PBEsol ΔSCF on HSE06 geometries run on Al2O3 on Si3N4 (both amorphous), N atom (bonded to 1 Si at 1.71 Å and 3 Al at 1.85 to 1.98 Å; 0.6 Å into the amorphous Al2O3 from the interface) in a stack (remark: atoms' shifts narrowly missed their lab check; one small model of the interface; the band offset between the layers probably has the wrong sign) finished: core-level N 1s binding-energy shift (relative to the mean line inside the amorphous Si3N4) = -0.02 eV, initial-state part of the N 1s shift (relative to the mean line inside the amorphous Si3N4) = -0.02 eV, final-state (screening) part of the N 1s shift (relative to the mean line inside the amorphous Si3N4) = 0.00 eV
r2SCAN-D4//ωB97X-D3(BJ) run on gaseous VBr, name: vanadium monobromide (remark: not checked against measurements; an electronic state is unsure) finished: adiabatic ionization energy = 7.41 eV
rev-vdW-DF2 on r2SCAN+rVV10 geometries run on one Kr atom on free-standing graphene with a ten-atom hole (two fused rings) whose 8 rim atoms each carry one H (remark: r2SCAN+rVV10 missed its lab check on the few such cases measured; partly strain, at r2SCAN+rVV10's lattice constant) finished: energy relative to the free gas (at the transition state for passing through) = 0.34 eV, barrier to pass through the sheet from its physisorption well = 0.47 eV
B2GP-PLYP-D3(BJ)//ωB97X-D3(BJ) run on the gas-phase dissociative ionization e⁻ + AsH2(vinyl) → AsH2 + C2H3⁺ + 2 e⁻ (remark: not checked against measurements) finished: thermochemical threshold energy at 0 K = 11.60 eV
ωB97M-V/C-PCM//B3LYP-D4 with no outer waters and a literature proton hydration energy run on dissociation step [Mo(OH)2(H2O)4]⁺ = [Mo(OH)3(H2O)3] + H⁺ (aqueous) (remark: the same calculation in ωB97M-V/SMD missed its lab check) finished: pKa at 25 °C = 7.0
HSE06 on r2SCAN geometries run on amorphous InGaZnO4 generated with a cooling rate of 270 K/ps, Zn atom (bonded to 4 O; 3.69 Å from the defect) at an O vacancy holding one H (charge +1; as H on metal; the missing O was bonded to 2 In, 1 Ga and 1 Zn; nearest metals Ga at 1.8 Å, Zn at 2.2 Å, In at 2.6 Å, In at 2.8 Å and Ga at 3.3 Å) (remark: such values missed their lab check; a learned potential made the glass) finished: quadrupole coupling C_Q of ⁶⁷Zn = 25.4 MHz
RPBE//rev-vdW-DF2 run on dissociation of adsorbed CH2N into adsorbed HCN and H on Rh(111) finished: activation barrier from the adsorbed reactant = 0.86 eV
r2SCAN+rVV10//rev-vdW-DF2 run on the reaction HCHO* → HCO* + H* on Ni/Si-terminated NiSi(111) (remark: not checked against measurements) finished: reaction energy (each species adsorbed separately) = -0.21 eV
DFT-PBEsol run on Mo (Im-3m), at a constant hydrostatic pressure of 8 GPa finished: lattice constant a = 3.102 Å; vs expt.: Mo (bcc, Im-3m) at ambient pressure: a = 3.147 Å (polycrystal, 298 K, sintered bar and arc-cast ingot, polished section)
transition-state theory on rev-vdW-DF2//r2SCAN+rVV10 (no better than guessing on published processes) run on clean copper (111) versus OH-terminated amorphous SiO2 (4.1 OH/nm²), initial uptake of MoOF4 with no inhibitor, precursor gas at 10 Pa (remark: this method missed its lab check on sticking probabilities; first steps on ideal surfaces, not a film's selectivity; one patch of a glass that a learned potential made; the limits are for a further step that takes 1 s or no time; the slab has a lower form; this approach missed its lab check on selectivity; uptake on Cu(111) may be too low) finished: lower limit of log10 of the uptake rate on Cu(111) over that on SiO2 (250 °C) = -16.8, lower limit of log10 of the uptake rate on Cu(111) over that on SiO2 (400 °C) = -15.6, lower limit of log10 of the uptake rate on Cu(111) over that on SiO2 (550 °C) = -14.8, upper limit of log10 of the uptake rate on Cu(111) over that on SiO2 (250 °C) = -5.8, upper limit of log10 of the uptake rate on Cu(111) over that on SiO2 (400 °C) = -4.3, upper limit of log10 of the uptake rate on Cu(111) over that on SiO2 (550 °C) = -3.3
r2SCAN+rVV10 run on P42/nmc tetragonal ZrO2:(Sc,Cl), Sc on 3.12% of cation sites, Cl on 1.56% of anion sites, σ = 0, single SQS configuration, Zr31ScO63Cl finished: mean Born effective charge of Sc = 3.95 e, mean Born effective charge of Zr = 5.42 e, mean Born effective charge of O = -2.71 e, mean Born effective charge of Cl = -1.20 e
r2SCAN+rVV10 run on bare RuAl(110), surface Ru atom (bonded to H, 6 Al and 4 Ru; level with the adsorbate-free surface's top heavy atom; one of 2 alike) beside reacted HBr (split into Br (on Al and Ru) and H (on Ru)), coverage 1.00 per nm² (remark: other products may be lower) finished: bond length Ru-H = 1.82 Å, shortest bond length Ru-Al = 2.57 Å, longest bond length Ru-Al = 2.61 Å, shortest bond length Ru-Ru = 2.94 Å, longest bond length Ru-Ru = 3.01 Å
r2SCAN with HSE06 band edges + a polaron self-interaction correction run on rhombohedral AlF3, La incorporated on the Al sublattice finished: zero phonon line (electron capture at charge +1) = 8.32 eV, relaxation energy (electron capture at charge +1) = 2.67 eV, mean phonon energy (electron capture at charge +1) = 65 meV, lower bound on the Huang Rhys factor (electron capture at charge +1) = 41.2, classical barrier to nonradiative capture (electron capture at charge +1) = 2.99 eV, emission width at 300 K (electron capture at charge +1) = 1.06 eV
optB88-vdW//r2SCAN+rVV10 run on clean Ru(0001), reaction Ru(chd)(CO)3 → C9H7O3Ru* + H* (by C-H scission; Ru(chd)(CO)3 = tricarbonyl(1,3-cyclohexadiene)ruthenium), 1.01 nm² of surface per supercell (remark: r2SCAN+rVV10 missed its lab check on barriers; a lower path may exist) finished: activation barrier (from the adsorbed state) = 1.15 eV, transition-state energy (relative to the separated reactants) = -2.14 eV
ωB97M-V/SMD//B3LYP-D4 run on the aqueous cleavage of the Si-C bond of Si(CH3)3-CH3 (a cluster model of a low-k organosilicate) by water, 3 further explicit waters, in pure water, dissociative path (remark: this method missed its lab check; no saddle was found, so a constrained structure stands in for it) finished: electronic energy of the second transition state relative to the separated reactants (Si-O forms and H transfer) = 194.3 kJ/mol
r2SCAN+rVV10 run on substrate-free Hf0.5Zr0.5O2 film 6 cation layers thick, cut parallel to the (010) plane of the antipolar Pbca crystal, orientation given for a 10.0 Å × 5.2 Å × 5.1 Å cell, alternating hafnium and zirconium planes, biaxial strain ε = -3%, bare surfaces (remark: the same calculation in HSE06 missed its lab check; the k-mesh can miss a band edge) finished: ionisation energy (from the bulk band edge, mean of both faces) = 8.13 eV
DFT-r2SCAN run on Si (Fd-3m), Mg on an interstitial site at the Shockley partial with a 30° angle between Burgers vector and dislocation line, Burgers vector 1/6⟨112⟩, line along ⟨110⟩, glide plane (111), core structure: glide set, with its core atoms paired along the line, one defect per 15.4 Å of line (remark: not checked against measurements) finished: transition level above the bulk valence band (+2/+1, at the core) = 0.29 eV, transition level above the bulk valence band (+1/0, at the core) = 0.63 eV, transition level above the bulk valence band (+2/+1, in the bulk) = 0.58 eV
r2SCAN on r2SCAN+rVV10 geometries run on 2H-WS2 (P63/mmc) with V on 12.5% of the W sites (2.3×10²¹ cm⁻³), bulk layered crystal, periodic array of neutral dopants, at the undoped r2SCAN+rVV10 lattice, no spin-orbit coupling (remark: the same calculation in HSE06 missed its lab check) finished: optical effective mass along c (undoped host with as many holes in rigid bands) = 1.12 m_e, optical effective mass perpendicular to c (undoped host with as many holes in rigid bands) = 0.761 m_e
DFT-r2SCAN run on amorphous In-Zn oxide (In:Zn = 1:2), Zn atom (bonded to 4 O at 1.91 to 2.07 Å), defect-free, quenched sample 1 (remark: such values missed their lab check; a learned potential made the glass; the sign means little, as η is near 1) finished: quadrupole coupling C_Q of ⁶⁷Zn = 20.0 MHz, field-gradient asymmetry η = 0.99
LAK run on La2IrIn8 (P4/mmm), r2SCAN lattice parameters and atomic positions finished: product ρλ of resistivity and mean free path (constant mean free path, along a) = 14.5 ×10⁻¹⁶ Ω m², product ρλ of resistivity and mean free path (constant mean free path, along c) = 35.6 ×10⁻¹⁶ Ω m², product ρλ of resistivity and mean free path (constant mean free path, from the conductivity's mean over directions) = 18.0 ×10⁻¹⁶ Ω m²
ωB97M-V/C-PCM//B3LYP-D4 run on aqueous cleavage of the Hf-O bond of Hf(OH)3-OHf(OH)3 (a cluster model of HfO2) by oxalic acid, pathway with the entering group first bound to the metal, at 1 M etchant with 3 more explicit waters (remark: this method missed its lab check; the change with temperature is unreliable; rough, as its top isn't a saddle; the metal has fewer neighbors than in many solids, so may react far more easily than its film; the metal may hold too few waters; ωB97M-V's barriers on metals are below measured ones; forms with a further bridge, which can be much lower, were left out) finished: log10 of the Eyring rate per bond in s⁻¹ (80 °C, 1 mol/L of etchant) = 0.8
rev-vdW-DF2 on r2SCAN+rVV10 geometries run on lone Hf atom on free-standing graphene with a divacancy edge-decorated by one H per rim atom (4 rim atoms) (remark: the same calculation in r2SCAN+rVV10 missed its lab check; a lower state that displaces an atom of the sheet isn't counted) finished: binding energy (at its deepest site, against the free atom, positive if bound) = 3.63 eV, energy relative to an adatom on the pristine sheet (at its deepest site) = -2.01 eV
PBEsol (partly with r2SCAN force constants) + T-matrix and Boltzmann transport run on monoclinic HfO2, Sn incorporated on the Hf sublattice, 1 × 10²⁰ neutral defects per cubic centimeter (remark: the same calculation in r2SCAN missed its lab check; the host's anharmonic force constants fit less well than usual) finished: mean phonon-defect scattering rate from the mass change alone (1.5 THz) = 0.14 ns⁻¹, mean phonon-defect scattering rate from the mass change alone (2 THz) = 0.50 ns⁻¹, mean phonon-defect scattering rate from the mass change alone (3 THz) = 3.5 ns⁻¹, mean phonon-defect scattering rate from the mass change alone (4 THz) = 15 ns⁻¹, mean phonon-defect scattering rate from the mass change alone (6 THz) = 25 ns⁻¹, mean phonon-defect scattering rate from the mass change alone (8 THz) = 28 ns⁻¹
r2SCAN on r2SCAN+rVV10 geometries run on interstitial Li at the 180° domain wall on (010) in polar orthorhombic (Pca21) Hf0.5Zr0.5O2, for a defect in the +1 charge state at (0, 0, 0.5) of the nonpolar parent cell, one per 53 Å² of wall, cation layers alternating along c, tetragonal distortion inverted, polar layers in registry, Pbca-like wall advancing as O moves through the cation plane (remark: not checked against measurements; uncorrected for its images' field, which can attract the wall) finished: barrier for the wall to step through the defect (easier direction) = 0.775 eV, barrier for the wall to step through the defect (harder direction) = 0.807 eV, highest overall climb for the wall to pass the defect (easier direction) = 0.927 eV, highest overall climb for the wall to pass the defect (harder direction) = 0.927 eV